Calculated properties

K3NaCu4S4 [C2/m] by DFT-HSE06 => calculated bandgap 1.54 eV
Sc4Ga2O, (100) thin film, thickness t ≈ 8 Å (ordered-cell indices), Al substitution at the outermost Sc sites by DFT-HSE06 => calculated bandgap 0.00 eV
ZrPdAg [I4mm] by mBEEF => calculated bandgap 0.00 eV
ordered Zn0.5Hg0.5Te [Cm] by DFT-HSE06 => calculated bandgap 0.75 eV
CrRh [P4/mmm], (110) face, 9.2 Å thin film by DFT-HSE06 => calculated bandgap 0.00 eV
Sc6AsP2Sb3 [C2/m] by DFT-PBEsol => calculated bandgap 0.00 eV
ZrSe2I2 [P-1] by DSH => calculated bandgap 2.28 eV
PdNi [P3m1], (11-20) face, 5.3 Å thin film by DFT-PBEsol => calculated bandgap 0.00 eV